- baddeleyite-type HfO₂, Y–Zr defect pair (Y_Hf–Zr_Hf), charge 0, spin 1/2, about C1 symmetry, nucleus: Y with 7 O at 2.16 to 2.37 Å, part of the defect, 2.37 Å from the atom with the most spin: hybrid DFT (HSE06) (remark: the isotropic part lacks core polarization) isotropic ⁸⁹Y hyperfine coupling a 2.79 MHz, axial ⁸⁹Y hyperfine coupling b (A∥ = a + 2b) -0.14 MHz
- regular Ga-O bond in the near-interface region of Al₂O₃ on the (110) surface of In₀.₅Ga₀.₅As, 0.0 Å into the amorphous Al2O3 from interface 1, the upper (110) face of In0.5Ga0.5As against Al2O3, total charge 0, reaction: Ga-O + H2 → Ga-H + H-O: r2SCAN+rVV10 (remark: one path at one site in one model; not checked against measurements) forward barrier 0.61 eV, reverse barrier 0.27 eV, reaction energy (final less initial state) 0.34 eV